Simulation summary

According to SCAN+rVV10, AlGaMn4 in Cmmm, #65 (-3.6% (001) biaxial strain, out-of-plane dimension fixed) has a density of states within about 0.2 eV of the Fermi level of 0.918 states/eV per atom.

According to DFT (r2SCAN), NiFe2Re in P4/mmm, #123 (2.5 GPa) (remark: doubtful: two programs disagree under PBEsol) has a density of states within about 0.2 eV of the Fermi level of 1.188 states/eV per atom.

According to rVV10, PtMoTe4 in P-3m1, #164 has a density of states within about 0.2 eV of the Fermi level of 0.604 states/eV per atom, a spin polarisation near the Fermi level of 22.93 % and a largest spin moment on one atom of 0.184 μB.

At the DFT (r2SCAN) level, NbV2Si in Ama2 shows a density of states within about 0.2 eV of the Fermi level of 1.201 states/eV per atom.

According to DFT-PBEsol, CoSi2Al6 in P-62m, #189 (same cell size and shape as CoGa2Al6) has a density of states within about 0.2 eV of the Fermi level of 0.353 states/eV per atom.

According to DFT (LDA), GaCdCaSr in F-43m, #216 has a density of states within about 0.2 eV of the Fermi level of 0.624 states/eV per atom and a mean Fermi velocity of 5.998 10⁵ m/s.

At the hybrid DFT (HSE06) level, Ru3WN4 in Pmm2, #25 shows a density of states within about 0.2 eV of the Fermi level of 0.436 states/eV per atom.

According to DFT (LDA), InPd in Pm-3m, #221 (-1% (111) biaxial strain) has a density of states within about 0.2 eV of the Fermi level of 0.337 states/eV per atom, a mean Fermi velocity of 10.27 10⁵ m/s, an energy relative to the unstrained cell of 2.111 meV/atom and a mean in-plane stress, positive in tension of -2.438 GPa.

According to WC, TaHfN in P3m1, #156 (same cell size and shape as HfZrN) has a density of states within about 0.2 eV of the Fermi level of 0.262 states/eV per atom and a mean Fermi velocity of 4.046 10⁵ m/s.

According to DFT-PBEsol, NiPtSi in F-43m, #216 has a density of states within about 0.2 eV of the Fermi level of 0.515 states/eV per atom, a mean Fermi velocity of 5.594 10⁵ m/s, a shear modulus (Hill average) of 46.61 GPa, a Young's modulus (Hill average) of 130.2 GPa, an elastic constant C11 of 251.5 GPa and an elastic constant C12 of 190.5 GPa.

According to DFT (r2SCAN), GaInPd2 in P4/mmm, #123 (remark: doubtful) has a density of states within about 0.2 eV of the Fermi level of 0.383 states/eV per atom, a mean Fermi velocity of 7.339 10⁵ m/s and a Drude plasma energy (along c) of 6.743 eV.

At the hybrid DFT (HSE06) level, Al2Pt3Sr in P6/mmm, #191 shows a density of states within about 0.2 eV of the Fermi level of 0.247 states/eV per atom.

According to r2SCAN-L, HfCu2As2 in P-3m1, #164 has a density of states within about 0.2 eV of the Fermi level of 0.127 states/eV per atom.

At the HISS level, PdZr8 in I4/mmm, #139 (same cell size and shape as Ta8Pd) shows a density of states within about 0.2 eV of the Fermi level of 0.982 states/eV per atom.

At the AM05 level, L12 Ni3Cr (ε_[001] = -1%, uniaxial) shows a density of states within about 0.2 eV of the Fermi level of 1.117 states/eV per atom, a mean Fermi velocity of 2.079 10⁵ m/s, a spin polarisation near the Fermi level of 82.15 %, a largest spin moment on one atom of 2.040 μB, an energy relative to the unstrained cell of 0.696 meV/atom and a uniaxial stress, positive in tension of -2.017 GPa.

At the DFT (r2SCAN) level, PtCd5 in Cmmm shows a density of states within about 0.2 eV of the Fermi level of 0.279 states/eV per atom, a shear modulus (Hill average) of 21.41 GPa, a Young's modulus (Hill average) of 59.26 GPa, a Poisson's ratio (Hill average) of 0.384, a longitudinal speed of sound in a polycrystal of 3.235 km/s and a transverse speed of sound in a polycrystal of 1.405 km/s.

At the TASK level, CaRuPdIn in F-43m shows a density of states within about 0.2 eV of the Fermi level of 0.567 states/eV per atom and a mean Fermi velocity of 4.693 10⁵ m/s.

At the TM level, Ti2Se in P6_3/mmc, #194 shows a density of states within about 0.2 eV of the Fermi level of 0.589 states/eV per atom.

According to hybrid DFT (HSE06), Cd2Co2Ge in P-3m1, #164 has a density of states within about 0.2 eV of the Fermi level of 0.496 states/eV per atom, a shear modulus (Hill average) of 39.62 GPa, a Young's modulus (Hill average) of 106.3 GPa, an elastic constant C11 of 183.3 GPa, an elastic constant C12 of 126.0 GPa and an elastic constant C13 of 80.24 GPa.

According to hybrid DFT (HSE06), Au2LaSrP2 in P-3m1, #164 (ε_[11-20] = -3.6%, uniaxial) has a density of states within about 0.2 eV of the Fermi level of 0.298 states/eV per atom, an energy relative to the unstrained cell of 13.13 meV/atom and a uniaxial stress, positive in tension of -5.094 GPa.

At the DFT (r2SCAN) level, Pd5Ru in P-62m, #189 (ε_[11-20] = +1.5%, uniaxial) shows a density of states within about 0.2 eV of the Fermi level of 1.848 states/eV per atom, an energy relative to the unstrained cell of 1.800 meV/atom and a uniaxial stress, positive in tension of 2.568 GPa.

At the optB88-vdW level, MgLa in Imma, #74 shows a density of states within about 0.2 eV of the Fermi level of 0.864 states/eV per atom and a mean Fermi velocity of 3.566 10⁵ m/s.

At the r2SCAN+SOC level, Au3Mo2Mg in P4/mmm, #123 (same cell size and shape as MgMo2Rh3) shows a density of states within about 0.2 eV of the Fermi level of 0.675 states/eV per atom.

According to DFT (r2SCAN), MgPtPdSn in Pmmm has a density of states within about 0.2 eV of the Fermi level of 0.338 states/eV per atom, a mean Fermi velocity of 8.958 10⁵ m/s, a Drude plasma energy (mean over directions) of 7.183 eV and a resistivity times mean free path, ρλ (mean over directions) of 9.966 10⁻¹⁶ Ω m².